Relaxed structures from a DFT study of interstitial H near the interface of amorphous La2O3 on amorphous SiO2

They can include metastable forms and reference structures, such as a clean host or a free molecule. Learned potentials proposed many of the starting structures, and made any amorphous part.

A periodic cell (HLa36O124Si35, charge -2, net moment 1 μB), relaxed in r2SCAN:
196
Lattice="11 0 0 0 11 0 0 0 26.0342" pbc="T T T"
Si 1.358 3.924 0.041
La 4.868 10.433 0.171
O 5.737 8.005 0.342
O 0.936 8.186 0.355
La 1.406 0.878 0.518
O 7.448 10.825 0.651
O 10.016 0.443 0.798
La 8.733 3.027 0.81
O 2.699 3.366 0.817
O 0.115 3.341 0.895
La 10.358 6.419 0.948
H 4.754 1.493 1.106
O 2.951 10.279 1.149
La 2.853 7.059 1.389
O 6.325 3.445 1.506
O 8.855 4.978 2.26
La 7.274 8.966 2.506
O 0.985 6.09 2.604
O 9.564 8.241 2.56
O 5.382 10.391 2.568
La 6.497 5.402 2.758
O 1.327 0.961 2.932
O 8.567 1.994 2.858
O 4.118 5.723 2.926
La 6.242 1.585 3.202
La 10.072 0.034 3.276
La 2.637 3.859 3.307
O 2.732 8.256 3.427
La 3.098 10.545 3.541
O 4.085 2.32 4.109
O 6.427 7.5 4.068
La 0.21 7.548 4.228
La 9.509 3.869 4.343
O 6.946 4.131 4.531
O 8.052 10.133 4.456
O 0.445 9.848 4.838
O 0.949 3.635 4.884
O 10.103 1.581 5.029
La 4.044 7.122 4.983
O 6.379 1.433 5.562
O 3.556 4.919 5.603
O 10.002 5.779 5.661
La 1.229 1.454 5.801
O 2.996 10.695 6.025
La 5.305 3.411 6.074
O 1.821 7.326 6.086
La 7.516 8.483 6.078
La 8.408 0.951 6.418
La 1.44 5.093 6.742
O 5.29 8.13 6.873
La 1.177 9.347 7.09
O 8.766 3.146 7.464
O 9.37 8.117 7.511
O 7.375 10.231 7.642
O 10.654 0.275 7.721
O 1.555 2.771 7.702
La 4.815 10.425 7.7
La 8.882 5.731 7.853
O 6.296 4.989 8.084
O 5.038 1.984 8.207
O 10.936 5.218 8.601
O 2.773 9.675 8.624
O 2.908 5.348 8.862
La 4.837 6.76 9.014
La 10.569 2.737 9.085
La 7.034 2.986 9.163
La 9.328 9.825 9.175
La 3.211 2.917 9.341
O 5.173 9.087 9.777
O 8.862 1.353 9.966
O 8.626 4.444 10.099
La 1.186 5.985 10.458
O 0.253 8.848 10.521
O 1.153 3.623 10.703
O 2.634 1.172 10.854
La 2.722 9.728 10.862
O 6.009 6.509 11.154
O 3.115 7.245 11.158
O 6.513 2.436 11.5
O 4.139 3.796 11.525
O 8.488 9.941 11.456
La 6.404 8.823 11.618
La 8.046 5.406 12.014
La 8.523 1.201 12.179
Si 5.387 3.179 12.384
O 4.84 10.487 12.423
La 2.019 2.542 12.527
O 10.697 6.269 12.646
La 10.251 8.775 12.603
La 4.256 6.092 12.78
O 0.008 1.467 13.003
O 1.535 9.685 13.117
O 8.85 3.431 13.233
O 5.998 4.428 13.196
O 1.939 5.004 13.238
O 4.634 2.055 13.348
O 8.189 7.601 13.384
Si 4.742 0.451 13.679
Si 0.579 5.629 13.845
O 5.673 7.719 13.901
O 9.49 10.712 14.039
Si 10.588 0.808 14.435
O 3.336 0.218 14.474
Si 2.043 10.222 14.529
O 6.087 0.316 14.623
Si 7.123 7.744 14.595
Si 9.447 3.53 14.712
O 10.724 4.553 14.732
O 0.976 6.85 14.915
O 0.876 0.147 15.224
O 9.946 2.079 15.284
O 3.539 6.391 15.443
O 2.506 8.939 15.435
O 7.356 9.128 15.434
O 8.267 4.084 15.711
O 7.402 6.586 15.717
Si 2.234 7.391 15.76
Si 6.697 10.509 15.892
O 5.636 4.753 16.201
Si 7.235 5.135 16.368
Si 4.238 5.436 16.607
O 7.794 0.402 16.69
O 5.457 10.233 16.908
O 3.107 4.331 16.971
O 2.086 7.326 17.381
O 0.976 2.9 17.725
O 4.488 6.415 17.877
Si 8.28 1.152 18.024
O 7.585 5.164 17.972
O 9.89 1.339 18.096
O 7.558 2.592 18.186
Si 2.38 3.549 18.185
Si 3.333 7.427 18.426
Si 5.187 9.882 18.451
O 3.408 2.387 18.628
O 3.912 8.912 18.552
Si 10.749 2.557 18.731
O 9.761 3.839 18.883
Si 8.136 3.944 18.881
O 6.519 9.171 19.087
O 4.831 0.24 19.262
O 7.872 0.353 19.36
O 1.962 4.537 19.411
Si 3.761 1.317 19.787
O 2.865 6.935 19.864
Si 7.599 9.932 20.039
O 0.354 2.177 20.193
O 2.419 0.546 20.255
O 9.036 9.206 20.267
O 7.643 4.051 20.414
Si 2.506 5.531 20.567
O 4.399 2.171 21.006
Si 1.088 1.019 21.071
O 3.844 4.821 21.119
O 0.329 8.215 21.232
O 0.037 10.807 21.155
Si 10.252 9.415 21.35
O 6.83 10.172 21.428
O 1.472 5.933 21.756
Si 4.403 3.525 21.894
Si 7.474 3.793 21.999
Si 1.333 7.487 22.289
O 2.865 8.07 22.271
O 5.894 3.849 22.366
O 1.606 1.579 22.491
O 8.027 2.329 22.462
O 8.184 4.973 22.817
O 9.544 9.441 22.787
Si 6.286 10.116 22.923
O 4.739 9.685 23.078
O 3.509 3.304 23.217
Si 3.873 8.366 23.489
O 6.35 0.584 23.595
Si 2.424 2.18 23.771
O 0.808 7.784 23.779
O 7.162 9.065 23.775
Si 7.577 1.641 23.884
O 4.915 7.202 23.863
O 8.969 7.14 23.957
Si 8.743 8.717 23.97
Si 8.325 5.675 24.275
O 8.791 0.79 24.551
O 1.335 3.002 24.66
O 3.291 1.259 24.756
O 3.03 8.671 24.846
O 0.948 10.349 24.768
O 7.062 2.737 24.906
O 6.88 5.938 24.978
Si 1.326 8.838 24.985
O 9.251 4.929 25.312
Si 5.527 6.77 25.343
O 9.179 9.29 25.412
La 4.891 3.353 25.795
O 1.383 5.499 25.887
Si 8.86 10.83 25.909
O 4.541 5.704 26.026

A periodic cell (HLa36O124Si35, charge +1), relaxed in r2SCAN:
196
Lattice="11 0 0 0 11 0 0 0 26.0342" pbc="T T T"
Si 1.341 3.908 0.038
O 4.558 5.759 -0.002
La 4.913 10.421 0.073
O 5.681 8.088 0.292
O 0.921 8.21 0.326
La 1.343 0.854 0.422
O 7.446 10.786 0.58
La 8.754 3.076 0.676
O 9.995 0.403 0.774
O 2.698 3.365 0.815
O 0.089 3.29 0.869
La 10.311 6.511 0.917
O 3.022 10.407 1.073
La 2.806 7.059 1.341
O 5.933 3.287 1.543
H 7.908 0.927 1.871
O 8.749 4.875 2.183
O 5.374 10.583 2.49
O 8.233 1.548 2.568
O 0.867 6.086 2.596
O 9.556 8.306 2.575
La 7.222 9.029 2.61
La 6.38 5.343 2.703
O 1.204 0.854 2.836
O 4.058 5.751 2.91
La 10.098 10.894 3.239
La 2.601 3.929 3.282
O 2.651 8.245 3.381
La 5.956 1.681 3.494
La 3.014 10.55 3.481
O 6.368 7.451 4.033
O 3.702 2.131 4.113
La 9.544 4.037 4.335
La 0.244 7.564 4.257
O 6.86 3.992 4.449
O 8.016 10.072 4.558
O 10.011 1.7 4.817
O 0.906 3.744 4.881
O 0.447 9.88 4.87
La 4.018 7.184 4.98
O 3.614 4.953 5.601
O 9.86 5.879 5.618
La 1.205 1.547 5.655
O 6.225 1.451 5.766
O 3.071 10.594 5.938
O 1.812 7.367 6.143
La 7.454 8.413 6.187
La 5.365 3.593 6.316
La 8.421 0.942 6.352
La 1.53 5.104 6.835
O 5.249 8.142 6.884
La 1.366 9.507 7.089
O 8.765 3.078 7.508
O 10.599 0.286 7.643
O 1.572 2.722 7.626
O 7.406 10.285 7.635
La 4.885 10.557 7.664
La 8.837 5.604 7.91
O 6.343 4.968 8.027
O 8.915 7.915 7.952
O 5.082 2.043 8.322
O 10.973 5.153 8.617
O 2.789 10.229 8.672
O 2.957 5.273 8.842
La 10.613 2.673 9.068
La 4.848 6.76 9.079
La 9.364 9.868 9.193
La 7.085 2.898 9.29
La 3.166 2.772 9.417
O 5.126 9.09 9.776
O 8.904 1.343 10.044
O 8.566 4.528 10.14
La 1.236 5.912 10.493
O 0.231 8.765 10.512
O 1.153 3.561 10.713
La 2.789 9.782 10.885
O 2.638 1.167 11.028
O 6.148 6.57 11.111
O 3.199 7.2 11.079
O 8.513 9.83 11.413
O 4.166 3.783 11.508
O 6.532 2.38 11.577
La 6.372 8.867 11.66
La 8.047 5.356 12.153
La 8.54 1.139 12.273
Si 5.383 3.16 12.404
O 4.826 10.515 12.424
La 1.994 2.562 12.639
O 10.649 6.251 12.618
La 10.318 8.769 12.649
La 4.276 6.094 12.791
O 0.005 1.431 13.033
O 1.934 5.071 13.132
O 1.575 9.69 13.104
O 6.002 4.434 13.181
O 8.847 3.362 13.257
O 8.199 7.615 13.342
O 4.616 2.075 13.389
Si 4.75 0.466 13.701
Si 0.57 5.63 13.806
O 5.694 7.714 13.867
O 9.515 10.669 14.054
O 3.361 0.207 14.506
Si 10.61 0.769 14.475
Si 2.078 10.2 14.537
O 6.134 0.32 14.581
Si 7.145 7.75 14.579
Si 9.475 3.489 14.731
O 10.782 4.482 14.659
O 0.963 6.845 14.869
O 0.899 0.104 15.239
O 9.962 2.042 15.312
O 3.53 6.346 15.396
O 2.537 8.894 15.397
O 7.368 9.134 15.405
O 8.312 4.102 15.701
O 7.433 6.573 15.665
Si 2.233 7.354 15.734
Si 6.721 10.52 15.881
O 5.657 4.756 16.165
Si 7.253 5.137 16.359
Si 4.245 5.409 16.582
O 7.822 0.406 16.674
O 3.118 4.296 16.929
O 5.466 10.256 16.87
O 2.078 7.289 17.346
O 0.956 2.914 17.715
O 4.482 6.404 17.838
Si 8.281 1.16 18.023
O 7.593 5.175 17.958
O 9.89 1.343 18.123
O 7.56 2.603 18.161
Si 2.375 3.544 18.157
Si 3.333 7.426 18.384
Si 5.178 9.886 18.41
O 3.902 8.915 18.471
O 3.391 2.379 18.614
Si 10.748 2.568 18.747
O 9.749 3.841 18.918
Si 8.127 3.949 18.875
O 6.504 9.168 19.051
O 4.824 0.233 19.237
O 7.84 0.364 19.35
O 1.977 4.559 19.366
Si 3.757 1.31 19.764
O 2.878 6.961 19.837
Si 7.58 9.93 20.003
O 0.382 2.197 20.203
O 9.02 9.211 20.231
O 2.427 0.535 20.26
O 7.586 4.053 20.399
Si 2.521 5.547 20.52
O 4.398 2.171 20.988
Si 1.094 1.014 21.058
O 3.866 4.839 21.07
O 0.029 10.814 21.127
O 0.319 8.217 21.201
Si 10.245 9.422 21.296
O 6.806 10.155 21.404
O 1.494 5.938 21.724
Si 4.388 3.536 21.846
Si 7.434 3.801 21.978
Si 1.329 7.487 22.24
O 2.855 8.1 22.249
O 5.863 3.839 22.401
O 1.609 1.538 22.507
O 8.005 2.35 22.467
O 9.54 9.447 22.742
O 8.136 4.981 22.811
Si 6.286 10.107 22.898
O 4.738 9.696 23.125
O 3.466 3.347 23.168
Si 3.864 8.363 23.462
O 6.355 0.567 23.604
Si 2.429 2.197 23.74
O 0.809 7.756 23.749
O 4.91 7.191 23.827
O 7.162 9.054 23.756
Si 7.563 1.645 23.868
O 8.98 7.135 23.93
Si 8.748 8.711 23.91
Si 8.311 5.692 24.245
O 8.801 0.824 24.54
O 1.336 3.001 24.657
O 0.966 10.335 24.709
O 3.349 1.348 24.769
O 3.028 8.639 24.841
O 7.037 2.718 24.933
Si 1.323 8.818 24.928
O 6.89 5.973 25.015
O 9.238 4.936 25.289
Si 5.528 6.828 25.31
O 9.205 9.273 25.355
La 4.828 3.479 25.636
Si 8.869 10.8 25.845
O 1.347 5.489 25.928

A periodic cell (HLa36O124Si35, charge +1), relaxed in r2SCAN:
196
Lattice="11 0 0 0 11 0 0 0 26.0342" pbc="T T T"
Si 1.401 3.936 0.024
La 4.971 10.425 0.116
O 5.757 8.079 0.29
O 0.986 8.226 0.367
La 1.406 0.882 0.46
O 7.463 10.812 0.626
La 8.949 2.992 0.719
O 2.806 3.408 0.716
O 10.039 0.443 0.795
H 6.402 2.383 0.934
La 10.33 6.516 0.867
O 0.229 3.327 0.965
O 3.077 10.505 1.094
La 2.831 6.973 1.38
O 5.855 2.988 1.454
O 8.766 4.961 2.111
O 0.888 6.103 2.534
O 9.562 8.294 2.54
La 7.279 8.899 2.463
O 5.419 10.458 2.48
O 8.591 2.053 2.746
La 6.463 5.244 2.788
O 1.34 0.972 2.91
O 4.128 5.626 2.896
La 10.081 0.022 3.269
La 2.743 3.695 3.3
O 2.772 8.235 3.372
La 3.12 10.582 3.511
La 6.418 1.37 3.555
O 6.454 7.346 3.993
O 4.117 2.123 4.091
La 9.653 3.883 4.193
La 0.244 7.548 4.198
O 7.923 10.264 4.32
O 6.962 3.94 4.504
O 1.005 3.602 4.85
O 0.425 9.841 4.828
La 4.048 7.07 4.948
O 10.071 1.626 5.007
O 3.591 4.841 5.574
O 10.03 5.755 5.591
O 6.321 1.33 5.848
La 1.206 1.464 5.828
O 3.013 10.701 5.987
O 1.852 7.304 6.051
La 7.432 8.527 6.086
La 5.335 3.429 6.2
La 8.517 0.982 6.557
La 1.451 5.078 6.755
O 5.274 8.168 6.811
La 1.353 9.378 7.052
O 8.758 3.102 7.562
O 10.621 0.087 7.657
O 1.472 2.764 7.742
O 7.396 10.251 7.658
La 4.886 10.556 7.691
La 8.818 5.587 7.75
O 8.916 7.907 7.76
O 6.289 4.936 8.028
O 5.002 2.018 8.307
O 10.928 5.243 8.597
O 2.811 9.894 8.658
O 2.916 5.402 8.828
La 4.846 6.797 9.044
La 9.345 9.763 9.183
La 10.561 2.853 9.254
La 7.014 2.961 9.263
La 3.159 2.95 9.403
O 5.205 9.124 9.778
O 8.863 1.335 10.005
O 8.608 4.497 10.124
La 1.182 6.108 10.44
O 0.141 8.558 10.51
O 1.155 3.703 10.759
O 2.609 1.23 10.929
La 2.848 9.825 10.89
O 6.154 6.571 11.091
O 3.213 7.286 11.119
O 8.513 9.805 11.421
O 4.16 3.826 11.535
O 6.525 2.438 11.566
La 6.373 8.851 11.683
La 8.046 5.352 12.123
La 8.508 1.139 12.223
Si 5.386 3.2 12.419
O 4.84 10.556 12.405
La 1.996 2.598 12.611
O 10.658 6.251 12.618
La 10.288 8.748 12.678
La 4.244 6.109 12.799
O 10.985 1.48 12.993
O 1.552 9.722 13.064
O 6.001 4.469 13.2
O 1.941 5.064 13.226
O 8.807 3.369 13.257
O 4.623 2.1 13.39
O 8.192 7.585 13.373
Si 4.746 0.49 13.695
Si 0.554 5.636 13.827
O 5.683 7.707 13.888
O 9.501 10.701 14.018
Si 10.59 0.809 14.433
O 3.341 0.228 14.469
Si 2.052 10.23 14.5
O 6.109 0.318 14.595
Si 7.132 7.734 14.603
Si 9.43 3.506 14.732
O 10.716 4.524 14.68
O 0.921 6.879 14.878
O 0.881 0.143 15.196
O 9.944 2.061 15.294
O 3.497 6.388 15.408
O 2.503 8.929 15.37
O 7.364 9.135 15.402
O 8.26 4.089 15.719
O 7.409 6.579 15.715
Si 2.197 7.394 15.729
Si 6.707 10.513 15.883
O 5.607 4.777 16.177
Si 7.209 5.131 16.38
Si 4.205 5.451 16.593
O 7.804 0.408 16.669
O 5.464 10.237 16.886
O 3.072 4.35 16.957
O 2.043 7.352 17.344
O 0.89 3.006 17.723
O 4.445 6.45 17.847
Si 8.265 1.153 18.018
O 7.522 5.146 17.988
O 9.867 1.381 18.085
O 7.502 2.571 18.198
Si 2.332 3.576 18.167
Si 3.292 7.471 18.387
Si 5.165 9.9 18.43
O 3.87 8.955 18.503
O 3.323 2.367 18.572
Si 10.697 2.601 18.747
Si 8.043 3.925 18.915
O 9.666 3.838 18.988
O 6.474 9.171 19.095
O 4.822 0.269 19.23
O 7.888 0.322 19.342
O 1.982 4.546 19.427
Si 3.732 1.333 19.738
O 2.814 6.995 19.831
Si 7.584 9.913 20.023
O 0.351 2.188 20.179
O 2.422 0.548 20.27
O 9.001 9.154 20.273
O 7.467 4.018 20.435
Si 2.527 5.581 20.537
O 4.377 2.234 20.935
Si 1.058 1.003 21.028
O 3.92 4.924 21.052
O 0.01 10.789 21.077
O 0.327 8.2 21.241
Si 10.242 9.397 21.313
O 6.836 10.199 21.427
Si 4.349 3.58 21.813
O 1.525 5.941 21.77
Si 7.374 3.814 22.026
Si 1.351 7.492 22.283
O 2.88 8.098 22.274
O 1.52 1.531 22.492
O 5.796 3.817 22.5
O 7.968 2.39 22.555
O 8.085 5.028 22.796
O 9.574 9.457 22.777
Si 6.313 10.106 22.917
O 3.337 3.403 23.077
O 4.766 9.692 23.116
Si 3.899 8.365 23.479
O 6.367 0.551 23.653
Si 2.348 2.215 23.693
O 4.953 7.192 23.831
O 0.845 7.783 23.791
O 7.193 9.046 23.764
Si 7.548 1.647 23.943
Si 8.78 8.723 23.946
O 9.018 7.144 23.987
Si 8.349 5.684 24.25
O 8.814 0.86 24.594
O 3.348 1.423 24.685
O 1.285 3.002 24.659
O 1.026 10.356 24.753
O 3.084 8.651 24.867
O 6.975 2.667 25.042
O 6.928 5.953 25.025
Si 1.381 8.837 24.973
O 9.296 4.886 25.235
Si 5.58 6.828 25.312
La 4.743 3.552 25.351
O 9.218 9.303 25.392
O 1.387 5.506 25.859
Si 8.883 10.829 25.901
O 4.594 5.75 26.005

A periodic cell (HLa36O124Si35, net moment 1 μB), relaxed in r2SCAN:
196
Lattice="11 0 0 0 11 0 0 0 26.0342" pbc="T T T"
Si 1.345 3.924 0.022
La 4.954 10.495 0.125
O 5.758 8.015 0.339
O 0.962 8.197 0.363
La 1.413 0.891 0.468
La 8.777 2.981 0.738
O 2.737 3.385 0.733
O 7.494 10.757 0.65
O 10.045 0.428 0.789
O 0.136 3.332 0.924
La 10.332 6.458 0.874
O 3.038 10.433 1.109
H 5.76 2.343 1.267
La 2.839 6.979 1.355
O 6.143 3.246 1.524
O 8.769 4.974 2.147
La 7.276 8.898 2.439
O 5.422 10.426 2.542
O 0.905 6.066 2.552
O 9.568 8.301 2.574
O 8.631 2.017 2.807
O 1.372 0.998 2.937
La 6.493 5.277 2.857
O 4.136 5.678 2.916
La 10.092 0.027 3.261
La 2.776 3.738 3.267
O 2.721 8.23 3.377
La 6.441 1.361 3.548
La 3.132 10.555 3.486
O 4.19 2.224 4.116
O 6.458 7.403 4.054
La 9.708 3.883 4.157
La 0.271 7.56 4.181
O 7.953 10.289 4.334
O 7.046 3.972 4.587
O 1.064 3.62 4.839
O 0.449 9.862 4.841
O 10.133 1.639 5.023
La 4.05 7.108 4.953
O 3.63 4.899 5.612
O 10.08 5.742 5.598
La 1.266 1.484 5.775
O 6.319 1.304 5.854
O 3.062 10.695 5.97
O 1.857 7.33 6.081
La 7.437 8.546 6.072
La 5.351 3.428 6.176
La 8.535 0.984 6.519
La 1.468 5.092 6.743
O 5.284 8.177 6.84
La 1.364 9.415 7.042
O 8.764 3.083 7.582
O 10.607 0.085 7.683
O 1.497 2.762 7.728
La 8.832 5.576 7.712
O 7.421 10.274 7.674
La 4.902 10.577 7.671
O 8.906 7.895 7.757
O 6.304 4.947 8.051
O 5.013 2.027 8.308
O 10.935 5.23 8.588
O 2.814 9.976 8.657
O 2.926 5.399 8.844
La 4.866 6.787 9.016
La 10.577 2.83 9.225
La 9.337 9.764 9.168
La 7.027 2.964 9.257
La 3.168 2.948 9.393
O 5.195 9.123 9.784
O 8.884 1.339 10.03
O 8.617 4.502 10.126
La 1.183 6.099 10.426
O 0.152 8.546 10.514
O 1.158 3.696 10.754
O 2.624 1.233 10.939
La 2.861 9.824 10.875
O 6.156 6.568 11.092
O 3.209 7.29 11.124
O 8.516 9.802 11.423
O 4.165 3.823 11.539
O 6.529 2.432 11.568
La 6.375 8.849 11.67
La 8.053 5.35 12.109
La 8.514 1.135 12.222
Si 5.392 3.197 12.419
O 4.849 10.557 12.405
La 1.999 2.597 12.601
O 10.659 6.246 12.62
La 10.297 8.745 12.664
La 4.249 6.108 12.778
O 10.993 1.471 12.998
O 1.56 9.72 13.066
O 6.01 4.466 13.2
O 1.946 5.061 13.229
O 8.82 3.367 13.252
O 4.629 2.099 13.396
O 8.196 7.586 13.368
Si 4.752 0.488 13.694
Si 0.558 5.632 13.826
O 5.683 7.71 13.882
O 9.51 10.69 14.028
Si 10.597 0.801 14.435
O 3.352 0.22 14.475
Si 2.058 10.226 14.501
O 6.114 0.316 14.597
Si 7.132 7.732 14.591
Si 9.438 3.5 14.726
O 10.723 4.521 14.685
O 0.924 6.874 14.879
O 0.89 0.141 15.202
O 9.949 2.057 15.294
O 3.501 6.382 15.403
O 2.505 8.924 15.375
O 7.362 9.126 15.405
O 8.263 4.081 15.711
O 7.407 6.571 15.7
Si 2.202 7.387 15.727
Si 6.705 10.505 15.883
O 5.608 4.765 16.164
Si 7.21 5.124 16.364
Si 4.207 5.439 16.582
O 7.802 0.395 16.673
O 3.077 4.336 16.945
O 5.458 10.233 16.882
O 2.048 7.335 17.342
O 0.898 2.987 17.703
O 4.451 6.431 17.84
Si 8.26 1.144 18.021
O 7.522 5.144 17.971
O 9.863 1.365 18.079
O 7.506 2.568 18.186
Si 2.334 3.565 18.158
Si 3.298 7.45 18.386
Si 5.162 9.89 18.425
O 3.874 8.936 18.494
O 3.324 2.357 18.567
Si 10.699 2.592 18.724
O 9.678 3.84 18.938
Si 8.054 3.925 18.895
O 6.476 9.166 19.083
O 4.805 0.253 19.228
O 7.873 0.323 19.347
O 1.976 4.543 19.409
Si 3.716 1.318 19.738
O 2.827 6.976 19.83
Si 7.578 9.906 20.025
O 0.342 2.188 20.16
O 2.397 0.536 20.252
O 9.002 9.153 20.255
O 7.501 4.025 20.415
Si 2.519 5.564 20.538
O 4.355 2.21 20.936
Si 1.041 1.004 21.021
O 3.898 4.892 21.059
O 10.986 10.796 21.077
O 0.337 8.21 21.226
Si 10.236 9.392 21.309
O 6.825 10.167 21.426
Si 4.351 3.554 21.823
O 1.505 5.939 21.755
Si 7.397 3.778 22.004
Si 1.346 7.49 22.281
O 2.88 8.078 22.279
O 5.818 3.789 22.446
O 1.504 1.553 22.469
O 7.994 2.332 22.472
O 8.11 4.975 22.797
O 9.554 9.43 22.763
Si 6.301 10.1 22.923
O 3.363 3.371 23.099
O 4.754 9.686 23.117
Si 3.889 8.358 23.497
O 6.362 0.56 23.626
Si 2.329 2.209 23.694
O 0.822 7.782 23.779
O 7.184 9.051 23.776
Si 7.572 1.637 23.893
O 4.943 7.195 23.858
Si 8.766 8.698 23.943
O 8.984 7.117 23.96
Si 8.327 5.653 24.253
O 8.8 0.819 24.58
O 1.265 3.009 24.641
O 3.285 1.363 24.672
O 0.991 10.348 24.763
O 7.04 2.736 24.917
O 3.051 8.644 24.864
O 6.902 5.92 25.005
Si 1.353 8.831 24.977
O 9.273 4.883 25.259
Si 5.557 6.782 25.338
La 4.784 3.433 25.418
O 9.232 9.274 25.38
O 1.358 5.499 25.863
Si 8.898 10.8 25.897
O 4.559 5.699 25.998

A periodic cell (HLa36O124Si35, net moment 1 μB), relaxed in r2SCAN:
196
Lattice="11 0 0 0 11 0 0 0 26.0342" pbc="T T T"
O 4.525 5.722 0.047
Si 1.304 3.944 0.064
La 4.853 10.499 0.101
O 0.878 8.224 0.286
La 1.357 0.88 0.442
O 5.622 8.049 0.382
O 7.429 10.724 0.526
O 9.973 0.425 0.763
La 8.666 3.125 0.798
O 0.041 3.324 0.874
O 2.646 3.401 0.864
La 10.304 6.538 0.953
O 2.948 10.268 1.132
La 2.816 7.219 1.322
O 6.167 3.5 1.512
H 7.732 0.805 1.785
O 8.747 4.95 2.305
O 8.035 1.344 2.562
O 0.874 6.175 2.639
O 9.634 8.405 2.578
O 5.346 10.604 2.581
La 6.311 5.536 2.652
La 7.201 9.185 2.672
O 1.179 0.925 2.832
O 4.002 5.859 2.922
La 10.099 10.933 3.183
La 5.763 1.858 3.309
La 2.462 4.167 3.284
O 2.553 8.303 3.398
La 2.992 10.553 3.504
O 6.321 7.59 4.043
O 3.492 2.31 4.299
La 0.235 7.669 4.262
O 6.699 4.137 4.424
La 9.276 4.215 4.512
O 9.921 1.82 4.691
O 8.217 9.959 4.66
O 0.72 3.996 4.921
O 0.624 10.073 4.88
La 4.008 7.388 5.068
La 1.1 1.749 5.447
O 6.235 1.516 5.546
O 3.589 5.117 5.631
O 9.369 6.227 5.654
O 3.468 9.932 5.872
La 8.349 0.905 6.208
O 1.677 7.456 6.231
La 7.617 8.212 6.152
La 5.241 3.572 6.251
La 1.6 5.157 6.904
O 5.427 7.912 6.986
La 1.476 9.663 7.053
O 8.781 3.095 7.409
O 1.609 2.704 7.51
O 10.607 0.342 7.579
O 7.466 10.266 7.587
La 5.029 10.365 7.66
O 6.337 4.836 8.062
La 8.798 5.596 8.066
O 5.133 1.928 8.23
O 8.774 7.855 8.225
O 10.982 5.089 8.645
O 2.856 10.731 8.637
O 2.987 5.251 8.823
La 10.609 2.592 8.91
La 4.907 6.595 9.047
La 9.38 9.903 9.145
La 7.063 2.815 9.22
La 3.115 2.248 9.325
O 5.013 9.016 9.735
O 8.922 1.299 9.983
O 8.541 4.435 10.19
La 1.363 5.647 10.505
O 0.329 8.956 10.453
O 1.208 3.318 10.636
La 2.761 9.685 10.821
O 6.185 6.506 11.119
O 3.212 7.092 11.12
O 2.704 0.966 11.191
O 4.142 3.636 11.414
O 8.511 9.798 11.368
O 6.512 2.237 11.508
La 6.385 8.798 11.596
La 8.566 1.104 12.207
La 8.055 5.301 12.166
Si 5.366 3.045 12.313
O 4.857 10.392 12.421
La 2.028 2.469 12.643
O 10.667 6.209 12.588
La 10.347 8.747 12.562
La 4.311 6.017 12.783
O 0.007 1.376 13.011
O 5.993 4.319 13.092
O 1.923 4.976 13.104
O 1.601 9.587 13.081
O 4.628 1.982 13.35
O 8.825 3.291 13.266
O 8.229 7.616 13.319
Si 4.761 0.375 13.669
Si 0.569 5.57 13.778
O 5.726 7.654 13.845
O 9.522 10.602 14.019
Si 10.613 0.703 14.445
O 3.372 0.127 14.482
Si 2.089 10.122 14.507
O 6.133 0.252 14.574
O 10.764 4.436 14.635
Si 7.175 7.717 14.556
Si 9.476 3.42 14.726
O 0.982 6.766 14.854
O 0.907 0.032 15.198
O 9.983 1.976 15.299
O 3.544 6.286 15.381
O 2.54 8.829 15.393
O 7.363 9.076 15.436
O 7.48 6.505 15.61
O 8.325 4.027 15.719
Si 2.243 7.288 15.717
Si 6.723 10.479 15.881
O 5.676 4.72 16.139
Si 7.274 5.092 16.341
Si 4.263 5.363 16.571
O 7.818 0.39 16.659
O 3.145 4.247 16.933
O 5.475 10.241 16.888
O 2.088 7.218 17.332
O 0.954 2.895 17.693
O 4.503 6.366 17.82
O 7.589 5.153 17.946
Si 8.267 1.14 18.015
O 9.876 1.328 18.11
O 7.548 2.584 18.179
Si 2.372 3.516 18.156
Si 3.344 7.379 18.366
O 3.895 8.876 18.439
Si 5.166 9.856 18.418
O 3.366 2.341 18.634
Si 10.74 2.555 18.721
O 9.748 3.833 18.882
Si 8.126 3.936 18.877
O 6.482 9.136 19.076
O 4.786 0.19 19.253
O 7.819 0.333 19.33
O 1.964 4.546 19.349
Si 3.732 1.276 19.79
O 2.901 6.927 19.825
Si 7.568 9.909 20.011
O 0.369 2.193 20.176
O 9.014 9.196 20.214
O 2.398 0.515 20.295
O 7.622 4.063 20.41
Si 2.509 5.525 20.515
O 4.387 2.138 21
Si 1.058 1.021 21.067
O 3.834 4.795 21.074
O 10.984 10.829 21.131
O 0.342 8.239 21.159
Si 10.235 9.414 21.286
O 6.816 10.153 21.417
O 1.474 5.944 21.7
Si 4.379 3.506 21.86
Si 7.439 3.794 21.991
Si 1.332 7.499 22.216
O 2.868 8.078 22.239
O 5.861 3.828 22.371
O 1.545 1.592 22.501
O 8.004 2.34 22.464
O 9.529 9.401 22.724
O 8.119 4.963 22.853
Si 6.284 10.11 22.912
O 4.736 9.689 23.106
O 3.472 3.317 23.187
Si 3.853 8.369 23.473
O 6.34 0.58 23.597
Si 2.381 2.212 23.748
O 0.785 7.792 23.707
O 7.162 9.056 23.767
Si 7.569 1.638 23.877
O 8.965 7.114 23.939
O 4.876 7.198 23.886
Si 8.743 8.691 23.914
Si 8.278 5.686 24.289
O 8.798 0.776 24.499
O 1.323 3.051 24.669
O 0.919 10.373 24.703
O 3.255 1.303 24.754
O 2.981 8.681 24.815
O 7.069 2.716 24.944
Si 1.279 8.854 24.9
O 6.864 6 25.042
O 9.233 9.261 25.343
O 9.189 4.946 25.359
Si 5.484 6.806 25.372
La 4.815 3.372 25.711
Si 8.868 10.787 25.823
O 1.312 5.529 25.97
